Computed values

| crystal | symmetry | system | method | remark | result |
|---|---|---|---|---|---|
| N on O's site in amorphous In-Ga oxide (In:Ga = 1:1) | - | at an O site originally bonded to Ga at 1.89 Å, Ga at 1.92 Å, In at 2.16 Å, Ga at 2.20 Å | HSE | a learned potential made the glass; not checked against measurements, and a related check on crystals missed; a single hole may be bound too weakly; one site in one model | E_CBM - E(0/−) 1.11 eV; acceptor ionization energy (0/−) 1.70 eV |
| fcc Rh(111) with one adsorbed Ti atom per cell | - | 100 Å² surface cell | PBEsol + Boltzmann transport | the same calculation in r2SCAN missed its lab check | surface diffuseness 1 − p (0 = fully specular) 0.760; (ρ_film − ρ0)·t/2 for a thick film with two identical surfaces 3.97 μΩ cm nm; effective diffuse-scattering area per defect 13.8 Å²; Δ(ρt) relative to the clean surface, per defect per nm² 0.72 μΩ cm nm |
| Cl-terminated m-HfO₂(-111) (9.2 Cl nm⁻²) | - | reaction Hf(NMe2)3* + Cl* + HNMe2(g) → Hf(NMe2)4* + HCl(g) at a top Hf atom (originally bonded to 4 O and 3 Cl), 1.31 nm² surface cell | HSE06-D3(BJ)//r2SCAN+rVV10 | not checked against measurements; a state may be metastable; includes the strain of a crowded layer; may include a rearrangement of the surface | reaction energy ΔE for taking up the ligand 1.73 eV |
| two-atom system of uncharged Ca and W in free space | - | zero of energy at infinitely separated atoms, lowest electronic state obtained | scalar-relativistic LDA | not checked against measurements | potential energy of interaction with the atoms 0.3 Å apart 8417.6 eV; potential energy of interaction with the atoms 0.35 Å apart 5615.4 eV; potential energy of interaction with the atoms 0.4 Å apart 3852.3 eV; potential energy of interaction with the atoms 0.45 Å apart 2692.8 eV; potential energy of interaction with the atoms 0.5 Å apart 1928.1 eV; potential energy of interaction with the atoms 0.6 Å apart 1059.1 eV |
| gaseous IrCp(N2)⁻ | - | doublet, anion of: (cyclopentadienyl)(dinitrogen)iridium | ωB97X-D3(BJ) | - | Hirshfeld atomic charge of Ir -0.17 e; Cp ligand charge (Hirshfeld) -0.49 e; Hirshfeld charge on the dinitrogen ligand -0.33 e; Hirshfeld spin population on the Ir atom 0.71; Hirshfeld spin population on the Cp ligand 0.15; Hirshfeld spin population on the dinitrogen ligand 0.13 |
| wurtzite AlN | P63mc | Ti on Al's site, neutral, 1 unpaired electron, averaged over directions | r2SCAN + T-matrix and Boltzmann transport | this method missed its lab check; leaves out scattering by the defect's spin or reorientation | κ_lat(300 K) at a defect concentration of 1×10¹⁷ cm⁻³ 344 W/(m K); lattice thermal conductivity (LTC) with 1 × 10^18 defects/cm^3 at T = 300 K 335 W/(m K); lattice thermal conductivity (LTC) with 1 × 10^19 defects/cm^3 at T = 300 K 286 W/(m K); κL at 300 K with 1 × 10²⁰ defects/cm³ 164 W/(m K); lattice thermal conductivity (LTC) with 1 × 10^21 defects/cm^3 at T = 300 K 59.8 W/(m K) |
| gaseous GeH2Cl2 | - | name: dichlorogermane | ωB97M-V without VV10//ωB97X-D3(BJ) | not checked against measurements | static isotropic electronic polarizability α_iso 8.78 Å3 |
| tetragonal HfO₂:La,Nb (P42/nmc, 6.25% La and 6.25% Nb relative to all cations) | - | fully relaxed, single Hf₂₈La₂Nb₂O₆₄ SQS | DFT-LDA | the same calculation in r2SCAN+rVV10 missed its lab check; the tetragonal cell is distorted, and is tetragonal only on average | E − E_Pca2_1 31.1 meV per formula unit |